First-principles data

* LiMg2MnH6 [R-3, rhombohedral], spin-restricted: r2SCAN density 2.62 g/cm³, cohesive energy 2.49 eV/atom
* NaSb2F7 [C2, monoclinic]: r2SCAN density 4.10 g/cm³, energy above competing phases 26 meV/atom, cohesive energy 3.82 eV/atom
* RbGeBr3 [Pc, monoclinic]: r2SCAN+rVV10 density 3.90 g/cm³, cohesive energy 3.04 eV/atom
* L21 Ni2NbAl: r2SCAN density 7.49 g/cm³, cohesive energy 5.28 eV/atom, states at Fermi level 0.54 per eV per atom
* Y2Zr4C3N3 [P-3m1]: r2SCAN density 6.43 g/cm³, energy above competing phases 3 meV/atom, cohesive energy 7.19 eV/atom, states at Fermi level 0.13 per eV per atom
* pyrochlore Lu2Ti2O7: r2SCAN density 7.41 g/cm³, energy above competing phases 19 meV/atom, cohesive energy 7.04 eV/atom [experimental value: density = 7290 kg/m³]
* NbRh [P4/mmm, tetragonal]: r2SCAN density 10.40 g/cm³, energy above competing phases 0 meV/atom, cohesive energy 6.39 eV/atom, states at Fermi level 0.79 per eV per atom
* HfCl4 [P2/c, monoclinic]: r2SCAN+rVV10 density 3.97 g/cm³, energy above competing phases -508 meV/atom, cohesive energy 4.56 eV/atom [experimental value: density = 3.9 g/cm³, cohesive energy = 4.33 eV per atom (heats of formation)]
* Sc3OsPt2Sn3 [P-62m, hexagonal]: r2SCAN density 10.32 g/cm³, energy above competing phases 4 meV/atom, cohesive energy 5.45 eV/atom, states at Fermi level 0.33 per eV per atom
* Na2DyCl5 [P2_1/c, monoclinic]: r2SCAN+rVV10 density 3.03 g/cm³, energy above competing phases 36 meV/atom
* LiGdOSe [R-3m]: r2SCAN density 6.11 g/cm³, energy above competing phases 20 meV/atom, cohesive energy 5.34 eV/atom
* LiReAl [P4/nmm, tetragonal]: r2SCAN density 7.99 g/cm³, energy above competing phases 47 meV/atom, cohesive energy 4.43 eV/atom, states at Fermi level 0.62 per eV per atom